Cu cluster with 5 atoms on Ta(110), lowest form found, unreacted with the surface by DFT-PBEsol (remark: the same calculation in r2SCAN+rVV10 missed its lab check) => binding energy per atom against isolated adatoms (positive if bound) 0.13 eV, energy to detach one atom as an isolated adatom 0.19 eV, energy per atom relative to the bulk metal -0.05 eV, binding energy per atom against free atoms (positive if bound) 4.12 eV, energy to split into adsorbed clusters of 3 and 2 atoms 0.21 eV